At the r2SCAN+rVV10 level, an NbOI2-type monolayer of NbOCl2 at the transition state of uniform polarization reversal (doped by two symmetric gates, carriers at 300 K, atoms held fixed) (remark: not checked against measurements) shows an electronic free energy relative to its polar form with 10×10¹³ holes per cm² of 26.15 meV per 8-atom cell, an electronic free energy relative to its polar form with 3×10¹³ holes per cm² of 22.37 meV per 8-atom cell, an electronic free energy relative to its polar form with 1×10¹³ holes per cm² of 21.21 meV per 8-atom cell, an electronic free energy relative to its polar form with no carriers of 20.62 meV per 8-atom cell, an electronic free energy relative to its polar form with 1×10¹³ electrons per cm² of 17.37 meV per 8-atom cell and an electronic free energy relative to its polar form with 3×10¹³ electrons per cm² of 10.97 meV per 8-atom cell.